Formula, Case, Theory, Remark, Initial-state La 3d core-level shift ΔEB with respect to the perfect crystal for the atom at 5.9 Å from the defect centre [eV]
A-La2O3, "hafnium substituting for lanthanum adjacent to a lanthanum vacancy (Hf_La–V_La), net charge -2, at the O lattice position having 4 La atoms 2.37 to 2.45 Å away", r2SCAN, "such values missed their lab check, which had only other elements", -0.44